With r²SCAN+rVV10, we obtain for Pb5SnS4Se2 (P-3m1) (remark: doubtful) an effective mass of electrons of 0.14 m_0.

With GLLB-SC, we obtain for Sr3S2Se (P-3m1) an effective mass of electrons of 0.44 m_0.

Calculations on BeZn2S3 (Imm2) with r²SCAN (remark: doubtful) yield an effective mass of electrons of 0.25 m_0.

Calculations on Lu2Zr2O7 (C2/m) with r²SCAN yield an effective mass of electrons of 0.50 m_0.